compound & symmetry & case & theory & remark & result \\
\hline
H adatom on Mo(110) precovered with 24.0 B atoms per nm² & - & cell cross-section 1.75 nm^2 & optB88-vdW//rev-vdW-DF2 & the same calculation in rev-vdW-DF2 missed its lab check on clean surfaces; the search may have missed a lower arrangement of the layer & H$_{2}$(g)-referenced formation energy -0.80 eV \\
amorphous SiO$_{2}$ with a surface OH density of 4.1 nm⁻² & - & Cl atom (in ClHHfO; bonded to Hf; accepting an H bond from O) of the adsorbed product of the step (O)2HfCl2* + H2O → (O)2HfCl(OH)* + HCl (earlier: HfCl4 binds at O-H and loses Cl as HCl, then the grafted group loses Cl as HCl to another O-H), adsorbate coverage of 0.69 per nm² & HSE06 ΔSCF on r2SCAN+rVV10 geometries & not checked against measurements; one small patch, and a learned potential made the glass; the surface is metastable, as it has a lower form; the product may have lower forms & Cl 2p3/2 XPS chemical shift referenced to the Cl atom bonded to Hf in the free HfCl$_{4}$ molecule -1.07 eV \\
bare Cu(111) & - & reaction HfCp(NMe2)3 → C11H22HfN3* + H* (by C-H scission; HfCp(NMe2)3 = (cyclopentadienyl)tris(dimethylamido)hafnium) at a full inhibitor layer of HCOOH (bound by HCOOH → CHO2* + ½ H2; 6.7 per nm²), less one molecule per cell,, 1.48 nm² cell, gas at 10 Pa & transition-state theory on optB88-vdW//r2SCAN+rVV10 & not checked against measurements; assumes that the H is carried off; with estimated vibrations & log10(r$_{net}$ / s⁻¹) per site at 150 °C, competing reactions neglected 4.1; log10(r$_{net}$ / s⁻¹) per site at 250 °C, competing reactions neglected 4.1; log10(r$_{net}$ / s⁻¹) per site at 350 °C, competing reactions neglected 3.9 \\
amorphous In-Ga-O with In:Ga = 3:1 & - & Ga atom (bonded to 4 O; 3.73 Å from the defect) at an O vacancy (charge +2; the missing O was bonded to 2 In and 1 Ga; nearest metals In at 2.5 Å, In at 2.6 Å, Ga at 2.9 Å, Ga at 3.1 Å and In at 3.5 Å) & LAK on r2SCAN geometries & such values missed their lab check; a learned potential made the glass; the sign means little, as η is near 1 & ⁷¹Ga C_Q -7.1 MHz \\
thermal ALD of Rh on Rh(211) from RhCp(CO)2, then H2 & - & doses: 10 Pa for 2 s then 100 Pa for 10 s, with 5 s purges & a mean-field microkinetic model on rev-vdW-DF2 (worse than guessing on published processes) & this model missed its lab check; every site acts as a step edge in the model; the precursor already loosens a ligand as it lands; the model has no sink for the precursor's carbon, so any that stays limits growth; self-limited growth & net Rh atom uptake per ALD cycle at 300 °C 2.6 atoms/nm²; net Rh atom uptake per ALD cycle at 400 °C 3.3 atoms/nm² \\
AlN(0001) with a mixed 3:1 NH$_{2}$:NH$_{3}$ termination, one group on every top Al atom & - & tetrakis(tert-butoxo)hafnium adsorbed, simulation cell cross-section 1.00 nm² & ωB97M-V//r2SCAN+rVV10 & not checked against measurements; crowded by its periodic images; the polar slab has an unscreened field & adsorption energy for molecular (undissociated) adsorption, negative if favorable -1.26 eV \\
amorphous In-Ga-Zn oxide (In:Ga:Zn = 10:1:1) & - & O atom (bonded to 3 In; 3.41 Å from the defect) at an O vacancy (charge +2; the missing O was bonded to 4 In; nearest metals In at 2.1 Å, In at 2.4 Å, In at 2.6 Å, In at 2.6 Å and Zn at 3.4 Å) & LAK on r2SCAN geometries & such values missed their lab check; a learned potential made the glass & oxygen-17 quadrupolar coupling C_Q 6.42 MHz \\
CaIr2Ge2 & I4/mmm & r2SCAN structure & PBEsol + Boltzmann transport with a constant relaxation time & the same calculation in r2SCAN missed its lab check on Hall coefficients for a constant mean free path & normal Hall coefficient at 295 K (low field along a, negative for n-type conduction) 3.82 ×10⁻¹⁰ m³/C; low-field ordinary Hall coefficient R$_{H}$ at 295 K for B ∥ c -0.258 ×10⁻¹⁰ m³/C; ordinary R$_{H}$ at 295 K (low-field limit, directional average, negative if electron-like) 2.46 ×10⁻¹⁰ m³/C \\
Pd2Si & P-62m & free-standing 0.56 nm diameter [0001] nanowire, 6 atoms per repeat, as Pd4Si2 & PBEsol on rescaled r2SCAN geometries & this method missed its lab check on elements' work functions; partly reconstructed from the ideal cut & work function Φ 4.09 eV \\
clean Ru(0001) surface & - & band of the antisymmetric deformation of CH3 bonded to N (the lower in wavenumber of 2 such; 2 modes per cell) at the reacting site before the step NMe2* + H* → HNMe2 (earlier: HNMe2 dissociates at a bond to H), supercell cross-section 1.0 nm² & rev-vdW-DF2 & not checked against measurements & infrared intensity I$_{⊥}$ (per cell, field perpendicular to the surface plane) 0.0 km/mol \\
YRhGe & No. 62 & after r2SCAN structural relaxation, unit cell with b < a < c & r2SCAN meta-GGA & - & ballistic-limit conductance per cross-sectional area, current crossing the (111) plane 0.360 ×10¹⁵ S/m² \\
amorphous In-Ga-Zn-O (In:Ga:Zn = 2:3:1) & - & In atom (bonded to 6 O; 2.87 Å from the defect) at interstitial H (charge -1; as a hydroxyl; nearest metals Ga at 2.5 Å, Ga at 2.6 Å, Ga at 2.6 Å, In at 2.9 Å and In at 2.9 Å) & LAK on r2SCAN geometries & such values missed their lab check, which had only other elements; a learned potential made the glass; it may ionize in a larger cell; metals trap two of the electrons, and in HSE06 such forms are almost never as stable as charge +1; the sign means little, as η is near 1 & ¹¹⁵In quadrupolar coupling constant C_Q -151 MHz \\
amorphous In-Ga-Zn-O (In:Ga:Zn = 2:1:2) & - & O atom (of a hydroxyl; neighbours In at 2.12 Å (which has 6 O), Zn at 2.15 Å (5 O), In at 2.34 Å (6 O); H at 1.005 Å; 1.0 Å from the defect) at interstitial H (charge +1; as a hydroxyl; nearest metals In at 2.5 Å, In at 2.7 Å, In at 2.8 Å, Zn at 2.8 Å and In at 2.9 Å) & LAK ΔSCF on r2SCAN geometries & a learned potential made the glass; includes a lasting rearrangement of the glass; without the cell's charged background, about 0.2 eV higher per unit of positive charge & O 1s core-level binding energy shift relative to the O average in the defect-free film 1.08 eV \\
low-density a-InGaZnO$_{4}$ (ρ = 5.24 g/cm³) & - & O atom (bonded to 1 In, 1 Ga and 2 Zn; 3.03 Å from the defect) at an O vacancy (charge 0; the missing O was bonded to 1 In, 1 Ga and 2 Zn; nearest metals Ga at 1.5 Å, In at 1.9 Å, Zn at 2.4 Å, Zn at 2.5 Å and Zn at 3.6 Å) & r2SCAN meta-GGA & such values missed their lab check; a learned potential made the glass & oxygen-17 quadrupolar coupling C_Q 4.08 MHz; asymmetry η$_{Q}$ of the quadrupole coupling tensor 0.15 \\
polar orthorhombic (Pca21) Hf0.5Zr0.5O2 & - & (111) film at +1% biaxial strain, one quasi-random Hf16Zr16O64 cell, uniform polarization reversal with the polar and spacer layers swapping roles & r2SCAN+rVV10 & - & mean anion shift relative to the cation sublattice 0.557 Å; Z* of an anion averaged over its travel -1.95 e \\
a free-standing (11-20) film of 4 cation layers cut from α (corundum, R-3c) Ga2O3 & - & indexed on a 5.0 × 5.0 × 13.4 Å cell, bare & r2SCAN+rVV10 & not checked against measurements & energy of the crystal that it was cut from relative to the bulk β (C2/m) phase -1.3 meV per cation \\
amorphous-phase Mo$_{80}$O$_{20}$ & - & rapidly cooled from the melt, vibrations excluded & LDA + Kubo-Greenwood on PBEsol geometries & the same calculation in r2SCAN missed its lab check on glasses; a learned potential made the glass & resistivity at 0 K 134 μΩ cm \\
amorphous In-Zn-O with In:Zn = 1:5 & - & O atom (bonded to 1 In and 3 Zn at 1.96 to 2.13 Å) (the higher in coupling of 2 such), quenched, defect-free, sample ID 2 & r2SCAN meta-GGA & such values missed their lab check; a learned potential made the glass & oxygen-17 quadrupolar coupling C_Q 1.82 MHz; asymmetry η$_{Q}$ of the quadrupole coupling tensor 0.61 \\
additional scandium atom in the amorphous Al$_{2}$O$_{3}$ matrix & - & mean over the most stable site of each cell & r2SCAN+rVV10 on r2SCAN geometries & not checked against measurements; a learned potential made the glass; an electronic state is unsure; charge or spin leaves the guest in some cells & triple donor level (+3/+2) above E$_{v}$ 3.26 eV \\
aqueous Ge-Si scission with F⁻ as the etching species (Ge(GeH$_{3}$)(SiH$_{3}$)(OH)-SiH$_{3}$ cluster for SiGe) & - & adduct-free direct pathway, 1 M etchant, 3 added explicit waters & ωB97M-V/SMD//B3LYP-D4 & this method missed its lab check & ΔG$_{RC}$ relative to isolated reactants (T = 25 °C) 26.5 kJ mol⁻¹; intermediate free energy referenced to the free reactants (bond broken, entering group bonded to the centre, 25 °C) 135.3 kJ mol⁻¹; Gibbs free energy of the second transition state (H transfer) relative to the separated reactants at 25 °C 139.9 kJ mol⁻¹; Gibbs energy ΔG of the post-reactive complex relative to the reactants at infinite separation (25 °C) 30.4 kJ mol⁻¹ \\
single gas-phase pair of neutral Ga and Sb atoms & - & lowest state found, V(r)/(Z_1Z_2e²/4πε_0r) & scalar-relativistic r2SCAN & not checked against measurements & interatomic screening function at 0.3 Å separation 0.127; interatomic screening function at 0.35 Å separation 0.0993; interatomic screening function at 0.4 Å separation 0.0800; interatomic screening function at 0.45 Å separation 0.0639; interatomic screening function at 0.5 Å separation 0.0506; interatomic screening function at 0.6 Å separation 0.0333 \\
otherwise hydrogen-covered silicon (110) surface & - & reaction Br* + H* → HBr(g) (recombinative desorption) at two bonded surface atoms (Si-Br and Si-H), periodic surface cell, 1.25 nm² & RPBE//r2SCAN+rVV10 & r2SCAN+rVV10 missed its lab check on barriers; the saddle may be that of another motion & forward reaction barrier, E$_{a}$,fwd 2.41 eV; reverse activation barrier measured from the adsorbed final state 0.06 eV; energetic span δE, max(E$_{j}$ − E$_{i}$) with state j after state i, desorption included 2.45 eV \\
substitutional Sn on the Ti site at the (101)-oriented head-to-tail 90° domain wall of tetragonal PbTiO$_{3}$ & - & charge state 0, defect at fractional coordinates (0.5, 0.5, 0.5) of the nonpolar parent cell, one defect per 89 Å² of domain wall & PBEsol on r2SCAN+rVV10 geometries & not checked against measurements; a lower bound & maximum cumulative energy rise as the domain wall passes the defect, easier direction 0.177 eV; largest overall uphill energy for the domain wall to get past the defect, harder of the two directions 0.177 eV; intrinsic domain-wall motion barrier (no defect) for the same wall area 0.047 eV \\
gaseous B(vinyl)⁺ & - & doublet, cation of: vinylboron & ωB97X-D3(BJ) & - & distance from the boron centre to a ligand carbon atom 1.461 Å \\
(001)-oriented TiO$_{2}$/SiO$_{2}$ superlattice in the rutile structure & - & 1 and 1 cation planes in turn, stress-free, space group Cmmm & r2SCAN+rVV10 & not checked against measurements & average Ti bond length 1.933 Å; minimum bond length around Ti 1.911 Å; effective number of neighbours coordinating titanium 5.9; maximum titanium offset with respect to its site in the ideal structure 0.00 Å; average Si bond length 1.802 Å; minimum bond length around Si 1.795 Å \\
the aqueous equilibrium [Si(OH)4] + C6H6O3 ⇌ [Si(C6H5O3)(OH)3] + H2O & - & ligand, in any protonation state: maltolate & PBE0-D3(BJ)/SMD//B3LYP-D4 with 12 explicit outer waters & not checked against measurements, and ωB97M-V/SMD's mean absolute error on binding constants is 1.8 log units & log_10 K (25 °C) -2.6 \\
(110)-oriented 180° domain boundary in polar orthorhombic ZrO$_{2}$, space group Pca2_1 & - & with the tetragonal pattern reversed and the polar layers shifted by half a cell & HSE06 on r2SCAN+rVV10 geometries & not checked against measurements & domain wall energy 536.2 mJ/m²; E$_{m}$ of the whole wall for one step, with O retained in its cation tetrahedron 224.0 mJ/m² \\
orthorhombic Pca2₁ HfO$_{2}$ & - & +1% biaxial strain relative to the polar phase's (101) plane, lowest-energy orientation for this phase & r2SCAN meta-GGA & not checked against measurements & pseudocubic lattice parameter, shortest axis 5.045 Å; intermediate pseudo-cubic cell parameter 5.080 Å; pseudocubic long-axis length 5.271 Å \\
amorphous In-Ga-Zn oxide (In:Ga:Zn = 5:1:6) & - & O atom (bonded to 1 In and 3 Zn; 3.11 Å from the defect) at an O vacancy holding one H (charge +1; as H on metal; the missing O was bonded to 2 In and 2 Zn; nearest metals Zn at 2.0 Å, In at 2.3 Å, Zn at 2.4 Å, In at 2.5 Å and Zn at 2.9 Å) & r2SCAN meta-GGA & not checked against measurements; a learned potential made the glass; without the cell's charged background, about 0.2 eV higher per unit of positive charge; with the core hole its sign may differ & initial-state oxygen 1s core-electron binding energy minus its mean value in the film without defects 0.44 eV; ΔE$_{B}$(O 1s, initial state) with respect to the same site in the defect-free cell 0.12 eV \\
acac adlayer on Al/Co-terminated CoAl(110) & - & 1.6 nm² cell, acac: acetylacetonate & optB88-vdW//rev-vdW-DF2 & not checked against measurements; at best metastable in rev-vdW-DF2 & average formation energy ΔE$_{form}$ per adsorbed species at 2.5 adsorbates/nm², with gaseous CH$_{4}$, H$_{2}$O and H$_{2}$ as references 3.48 eV \\
(0001) surface of β-Si$_{3}$N$_{4}$ bearing 6.0 NH$_{2}$ and 6.0 NH per square nanometer & - & band of the scissor of NH2 bonded to Mo (one mode per cell) at the reacting site after the step N-MoCl4* + NH3 → N-MoCl3(NH2)* + HCl (earlier: MoCl5 binds at N-H and loses Cl as HCl; one surface proton had also moved), supercell cross-section 1.5 nm² & rev-vdW-DF2 & such values missed their lab check in r2SCAN+rVV10; the product may have lower forms & vibrational frequency in the harmonic approximation 1471 1/cm \\
hydrogen interstitial (H_i) in amorphous Ga-Zn oxide with Ga:Zn = 2:1 & - & q = +1, O–H group with O–Ga = 1.94, 2.01 Å and H···O = 2.01 Å to the next O & r2SCAN meta-GGA & a learned potential made the glass; this method's wavenumbers just missed their lab check & harmonic O-H stretching frequency 3406 1/cm; bond length d(O-H) 0.983 Å; Bader charge of H 0.61 e \\